Computed values

low-density amorphous InGaZnO$_4$ (5.24 g/cm³), In atom (neighbours O at 2.14, 2.15, 2.20, 2.20, 2.35 and 2.59 Å; nearest metal Ga at 3.00 Å; 5.25 Å from the defect) at an O vacancy (charge +1; the missing O was bonded to 2 Ga and 1 Zn; nearest metals Ga at 1.7 Å, Ga at 1.8 Å, Zn at 3.3 Å, Ga at 3.9 Å and In at 3.9 Å) / HSE06 on r2SCAN geometries (remark: a learned potential made the glass; this form is never the stable one in HSE06) / integrated s spin density within the atom's PAW sphere 0.001 electrons / p-orbital spin population in the atom's PAW sphere 0.001 electrons / n$_d$↑ − n$_d$↓ in the atom's PAW sphere 0.001 electrons
amorphous In-Ga-Zn-O (In:Ga:Zn = 1:3:2), Ga atom (neighbours O at 1.83, 1.87 and 1.87 Å; nearest metal Ga at 2.88 Å; 1.87 Å from the defect) with the most spin in its sphere at an O vacancy holding one H (charge 0; as H on metal; the missing O was bonded to 1 In and 2 Ga; nearest metals Ga at 1.6 Å, Ga at 1.9 Å, In at 2.5 Å, Zn at 3.3 Å and In at 3.5 Å) / HSE06 on r2SCAN geometries (remark: a learned potential made the glass; it may ionize in a larger cell; this form is never the stable one in HSE06) / integrated s spin density within the atom's PAW sphere 0.129 electrons / p-orbital spin population in the atom's PAW sphere 0.111 electrons / n$_d$↑ − n$_d$↓ in the atom's PAW sphere 0.007 electrons
amorphous oxide of In and Ga in the atomic ratio 1:5, O atom (neighbours Ga at 1.84 Å (which has 4 O), Ga at 1.99 Å (5 O), In at 2.19 Å (5 O); H at 1.93 Å; 1.93 Å from the defect) at interstitial H (charge 0; as H on metal; nearest metals Ga at 2.1 Å, Ga at 2.2 Å, Ga at 2.9 Å, Ga at 2.9 Å and In at 3.1 Å) / HSE06 on r2SCAN geometries (remark: a learned potential made the glass; the structure isn't a minimum in HSE06; this form is never the stable one in HSE06) / integrated s spin density within the atom's PAW sphere 0.009 electrons / p-orbital spin population in the atom's PAW sphere 0.166 electrons
amorphous oxide of In and Zn in the atomic ratio 2:1, In atom (neighbours O at 2.07, 2.10 and 2.14 Å; nearest metal Zn at 2.90 Å; 1.77 Å from the defect) with the most spin in its sphere at an O vacancy (charge +1; the missing O was bonded to 2 In and 2 Zn; nearest metals In at 1.8 Å, Zn at 2.3 Å, Zn at 2.6 Å, In at 2.6 Å and Zn at 3.3 Å) / HSE06 on r2SCAN geometries (remark: a learned potential made the glass; it may ionize in a larger cell; this form is never the stable one in HSE06) / integrated s spin density within the atom's PAW sphere 0.159 electrons / p-orbital spin population in the atom's PAW sphere 0.080 electrons / n$_d$↑ − n$_d$↓ in the atom's PAW sphere 0.007 electrons
amorphous In-Ga oxide (In:Ga = 2:1), In atom (neighbours O at 2.03, 2.11, 2.11, 2.21 and 2.23 Å; nearest metal Ga at 2.97 Å; 4.57 Å from the defect) at an O vacancy (charge +1; the missing O was bonded to 2 In and 2 Ga; nearest metals In at 1.8 Å, Ga at 2.0 Å, In at 2.3 Å, Ga at 2.8 Å and Ga at 3.4 Å) / HSE06 on r2SCAN geometries (remark: a learned potential made the glass; it may ionize in a larger cell; this form is never the stable one in HSE06) / integrated s spin density within the atom's PAW sphere 0.005 electrons / p-orbital spin population in the atom's PAW sphere 0.002 electrons / n$_d$↑ − n$_d$↓ in the atom's PAW sphere 0.000 electrons
amorphous In-Ga-Zn-O (In:Ga:Zn = 1:3:6), H atom (neighbours Zn at 1.59 Å (which has 3 O), Zn at 1.73 Å (4 O), Ga at 2.13 Å (3 O); nearest O at 2.43 and 2.59 Å) at an O vacancy holding one H (charge 0; as H on metal; the missing O was bonded to 1 Ga and 2 Zn; nearest metals Ga at 1.7 Å, Zn at 1.8 Å, Zn at 2.2 Å, Zn at 2.6 Å and Ga at 3.2 Å) / r²SCAN (remark: a learned potential made the glass; this form is never the stable one in HSE06) / integrated s spin density within the atom's PAW sphere 0.054 electrons
amorphous oxide of Ga and Zn in the atomic ratio 1:5, Zn atom (neighbours O at 1.90, 1.99 and 2.06 Å; nearest metal Zn at 2.73 Å; 1.7 Å from the defect) with the most spin in its sphere at an O vacancy (charge +1; the missing O was bonded to 1 Ga and 2 Zn; nearest metals Zn at 1.7 Å, Zn at 1.8 Å, Ga at 2.5 Å, Zn at 2.7 Å and Zn at 2.8 Å) / r²SCAN (remark: a learned potential made the glass; this form is never the stable one in HSE06) / integrated s spin density within the atom's PAW sphere 0.071 electrons / p-orbital spin population in the atom's PAW sphere 0.066 electrons / n$_d$↑ − n$_d$↓ in the atom's PAW sphere 0.003 electrons
amorphous oxide of Ga and Zn in the atomic ratio 5:1, Ga atom (neighbours O at 1.84, 1.86, 1.87 and 1.89 Å; nearest metal Ga at 3.00 Å; 4.53 Å from the defect) at an O vacancy holding one H (charge 0; as H on metal; the missing O was bonded to 3 Ga; nearest metals Ga at 1.7 Å, Ga at 2.2 Å, Ga at 2.4 Å, Ga at 3.1 Å and Zn at 3.5 Å) / LAK on r2SCAN geometries (remark: a learned potential made the glass; this form is never the stable one in HSE06) / integrated s spin density within the atom's PAW sphere 0.005 electrons / p-orbital spin population in the atom's PAW sphere 0.005 electrons / n$_d$↑ − n$_d$↓ in the atom's PAW sphere 0.001 electrons
amorphous In-Ga-Zn-O (In:Ga:Zn = 1:1:2), O atom (neighbours Zn at 1.95 Å (which has 5 O), Zn at 1.98 Å (4 O), In at 2.13 Å (4 O), Zn at 2.13 Å (4 O); 3.34 Å from the defect) at an O vacancy (charge +1; the missing O was bonded to 2 In and 2 Zn; nearest metals Zn at 1.9 Å, In at 2.0 Å, In at 2.5 Å, Zn at 3.0 Å and Ga at 3.4 Å) / LAK on r2SCAN geometries (remark: a learned potential made the glass; this form is never the stable one in HSE06) / integrated s spin density within the atom's PAW sphere 0.005 electrons / p-orbital spin population in the atom's PAW sphere 0.069 electrons
amorphous In-Ga-Zn-O (In:Ga:Zn = 3:1:1), Zn atom (neighbours O at 1.92, 1.96, 2.08, 2.08 and 2.19 Å; nearest metal Zn at 2.61 Å; 3.9 Å from the defect) at interstitial H (charge 0; as H on metal; nearest metals In at 1.9 Å, Ga at 2.0 Å, Zn at 2.4 Å, In at 3.5 Å and Zn at 3.6 Å) / HSE06 on r2SCAN geometries (remark: a learned potential made the glass; the structure isn't a minimum in HSE06; this form is never the stable one in HSE06) / integrated s spin density within the atom's PAW sphere -0.005 electrons / p-orbital spin population in the atom's PAW sphere 0.001 electrons / n$_d$↑ − n$_d$↓ in the atom's PAW sphere 0.014 electrons
amorphous In-Ga-Zn-O (In:Ga:Zn = 1:2:1), Ga atom (neighbours O at 1.82, 1.87 and 1.89 Å; H at 1.58 Å; nearest metal Zn at 2.86 Å; 1.58 Å from the defect) at an O vacancy holding one H (charge 0; as H on metal; the missing O was bonded to 2 Ga and 1 Zn; nearest metals Ga at 1.6 Å, Zn at 2.1 Å, Ga at 2.3 Å, Ga at 3.1 Å and Zn at 3.1 Å) / LAK on r2SCAN geometries (remark: a learned potential made the glass; this form is never the stable one in HSE06) / integrated s spin density within the atom's PAW sphere 0.003 electrons / p-orbital spin population in the atom's PAW sphere 0.009 electrons / n$_d$↑ − n$_d$↓ in the atom's PAW sphere 0.001 electrons
amorphous oxide of In and Zn in the atomic ratio 1:2, In atom (neighbours O at 2.12, 2.14, 2.18, 2.23, 2.31 and 2.32 Å; nearest metal Zn at 3.00 Å; 4.84 Å from the defect) at an O vacancy (charge +1; the missing O was bonded to 2 In and 2 Zn; nearest metals In at 2.0 Å, Zn at 2.3 Å, Zn at 2.5 Å, In at 2.7 Å and Zn at 3.2 Å) / r²SCAN (remark: a learned potential made the glass; it may ionize in a larger cell; this form is never the stable one in HSE06) / integrated s spin density within the atom's PAW sphere 0.002 electrons / p-orbital spin population in the atom's PAW sphere 0.000 electrons / n$_d$↑ − n$_d$↓ in the atom's PAW sphere 0.001 electrons